[r2SCAN meta-GGA] BaCaSiO4 (P21/m) (remark: has imaginary modes): phonon ω_min (imaginary modes negative) = -30 cm^-1, ω_max = 1014 cm^-1, frequency of the uppermost LO branch as q → 0 = 1014 cm^-1
[r2SCAN+U] SrCrSn(PO4)3 (R-3) (remark: has imaginary modes): phonon ω_min (imaginary modes negative) = -33 cm^-1, ω_max = 1241 cm^-1, frequency of the uppermost LO branch as q → 0 = 1241 cm^-1
[r2SCAN meta-GGA] Cu2O (P21/m) (remark: has imaginary modes): phonon ω_min (imaginary modes negative) = -40 cm^-1
[r2SCAN meta-GGA] TaSbO4 (Pnna) (remark: has imaginary modes): phonon ω_min (imaginary modes negative) = -36 cm^-1, ω_max = 939 cm^-1
[r2SCAN+U] BaCrF5 (C2/c) (remark: has imaginary modes): phonon ω_min (imaginary modes negative) = -17 cm^-1, ω_max = 669 cm^-1, frequency of the uppermost LO branch as q → 0 = 669 cm^-1
[r2SCAN meta-GGA] Bi2ScO4F (P4/mmm) (remark: has imaginary modes): phonon ω_min (imaginary modes negative) = -86 cm^-1, ω_max = 655 cm^-1, frequency of the uppermost LO branch as q → 0 = 619 cm^-1
[r2SCAN+rVV10] CuRhF5 (C2/c) (remark: has imaginary modes): phonon ω_min (imaginary modes negative) = -63 cm^-1, ω_max = 603 cm^-1, frequency of the uppermost LO branch as q → 0 = 603 cm^-1